First-principles data

## vacancy-compensated Ho-doped Pca2₁ HfO$_2$, Ho on 12.5% of cation sites and vacancies on 3.12% of O sites, zero stress, single Hf$_{28}$Ho$_4$O$_{62}$ SQS, lowest-energy unconstrained switching path found, 32 f.u. reversed
GGA-PBEsol results
remark: not checked against measurements; its saddle is one of uniform reversal
switching barrier E$_b$: 33.9 meV per formula unit

## solid Ga(C4H10NO)(tBu)2 (C4H10NO has SMILES CNCCC[O-]), molecular crystal, space group Pbcn, 8 formula units per primitive cell
r2SCAN+rVV10//rev-vdW-DF2 results
remark: the same calculation in rev-vdW-DF2 missed its lab check on differences between like compounds
E$_{sub}$ (no ZPE or thermal corrections): 123.7 kJ/mol
estimated sublimation enthalpy ΔH$_{sub}$ at 298 K (static ΔE$_{sub}$ − 2RT): 118.8 kJ/mol

## CuCl(110) surface, ligand transfer Cl* + Ga(CH3)3 → CH3* + GaCl(CH3)2, which hands CH3 to a top Cu atom (originally bonded to 3 Cl), cell area 1.60 nm²
r2SCAN+rVV10 results
remark: this method missed its lab check on barriers; a higher saddle may lie on the way; a lower path may exist; other bonds change too; the product has a lower form; the whole slab distorted, so it may not be the real surface
overall energy barrier, desorption included (largest energy rise from any state to any later state): 1.44 eV

## gaseous MoO2Cl(NEt2), name: chloro(diethylamido)dioxomolybdenum
binary-encounter-Bethe (BEB) theory on G0W0 levels//ωB97X-D3(BJ) results
remark: not checked against measurements
electron-impact TICS at 70 eV: 24.1 Å²
electron-impact TICS at 100 eV: 23.8 Å²
electron-impact TICS at 200 eV: 19.4 Å²
electron-impact TICS at 500 eV: 11.6 Å²
electron-impact TICS at 1000 eV: 7.05 Å²

## InAlP2 in P-4m2, interstitial As
G₀W₀@r2SCAN + r2SCAN relaxation energies results
remark: a lower state may be missing; not converged with the cell's size; not checked against measurements
ε(+/0) − E$_v$: 1.21 eV
acceptor ionization energy (0/-): 1.71 eV

## the reaction Pt(CH3)* → Pt* + CH3* on Pt(111)
r2SCAN+rVV10//rev-vdW-DF2 results
remark: the same calculation in rev-vdW-DF2 missed its lab check; the barrier may be far too high, as the top wasn't joined to the reactant; no saddle, as the path falls straight to the products
E$_{max}$(proposed path) − E(adsorbed reactant): 0.64 eV

## GaN, Cd–F complex (Cd$_{Ga}$–F$_{N}$), q = -1
r²SCAN results
Bader atomic charge at a single N site (distance to defect centre: 3.1 Å): -1.58 e
Bader atomic charge at a single Ga site (distance to defect centre: 3.1 Å): 1.62 e
Bader atomic charge at a single Ga site (distance to defect centre: 3.2 Å): 1.61 e
Bader atomic charge at a single Ga site (distance to defect centre: 3.4 Å): 1.62 e
Bader atomic charge at a single N site (distance to defect centre: 3.5 Å): -1.61 e
Bader atomic charge at a single Ga site (distance to defect centre: 3.5 Å): 1.63 e

## Ca/Sn co-doped rocksalt AlN with 4.17% Ca and 4.17% Sn on the cation sites, stress-free, Al$_{44}$Ca$_2$Sn$_2$N$_{48}$ SQS supercell, one configuration
HSE06 on r2SCAN+rVV10 geometries results
remark: not checked against measurements
valence band top measured from that of the wurtzite phase, using anion alignment: 0.49 eV
E$_{CBM}$ − E$_{CBM}$(wurtzite), aligned at the anions: 0.84 eV

## reaction Al(CH3)3* → Al(CH3)2* + CH3* on Al/Sc-terminated Al3Sc(111) precovered with 2.5 (MeCp) per nm², A = 2.03 nm²
harmonic transition-state theory on RPBE//rev-vdW-DF2 results
remark: the surface itself rearranges; the layer rearranges into a higher form than its reference, and a lower one may exist; may include a further rebuilding of the surface
lg(k$_{rev}$/s⁻¹) at 300 °C, site-normalised, unit coverages: 7.8

## amorphous In-Ga-Zn oxide (In:Ga:Zn = 2:3:1), O atom (bonded to 1 In and 2 Zn at 1.92 to 2.02 Å), defect-free, quenched sample 4
HSE06 on r2SCAN geometries results
remark: such values missed their lab check; a learned potential made the glass
¹⁷O QCC (C_Q): 4.65 MHz

## molecule of O$_2$ occupying an interstice in an amorphous oxide of Ga and Zn in the atomic ratio 2:1, at a void-edge site hosting molecular O$_2$ (S = 1) at q = 0, neither O coordinated to a metal
HISS results
remark: a learned potential made the glass; not checked against measurements, and a related check on crystals missed; one site in one model
E$_c$ − ε(0/2-): 1.08 eV
E$_c$ − ε(0/-): 0.58 eV
E$_c$ − ε(-/2-): 1.59 eV

## diamond cubic Si in Fd-3m, Pt on Si's site next to interstitial F, net spin 0 μB at charge +1 and 1 μB at charge 0, in a metastable form at charge +1
r²SCAN results
remark: from an extrapolated curve; such barriers missed their lab check, and real ones can be far lower
classical electron capture barrier at charge +1 from the configuration coordinate diagram: 0.22 eV
ΔE$_b$ for hole capture, q = 0 (classical, from potential energy curves along the configuration coordinate): 0.32 eV